With r2SCAN on HSE06 geometries, we obtain for the Al_La-V_O associate in hexagonal La2O3 [P-3m1] (charge -2, spin 1, on the O site with 4 La at a mean 2.39 Å, about C1 symmetry, nucleus: La with 6 O at 2.38 to 2.85 Å, 3.92 Å from the atom with the most spin) (remark: hardly checked against measurements for such a metal; the ground state is unsure; probably depends on the cell's size; the orbital term is left out, and may be large; the isotropic part lacks core polarization) an isotropic ¹³⁹La hyperfine coupling a of 44.0 MHz and an axial ¹³⁹La hyperfine coupling b (A∥ = a + 2b) of 6.78 MHz.